Calculated properties

compound	symmetry	theory	result
Sr9Ni7O21	R-3c	r2SCAN+U shifted to the HSE06 gap	index of refraction at 589 nm for light polarized perpendicular to the c-axis 2.35; refractive index along the c axis at 589 nm 2.56
Cs3NaAg2F9	P-3m1	r2SCAN shifted to the HSE06 gap	index of refraction at 589 nm for light polarized perpendicular to the c-axis 1.54; refractive index along the c axis at 589 nm 3.70
Sr5La5CuNi4O20	P1	r2SCAN+U shifted to the HSE06 gap	589 nm refractive index along an indicatrix axis inclined at 42° to b 1.03; n(589 nm) at 42° from c 0.98; index of refraction for 589 nm light polarized perpendicular to the bc-plane 2.78
NdBO3	P-1	r2SCAN shifted to the HSE06 gap	principal refractive index at 589 nm (63° from a) 1.77; 589 nm refractive index along an indicatrix axis inclined at 32° to b 1.85; principal refractive index at 589 nm (29° from a) 1.88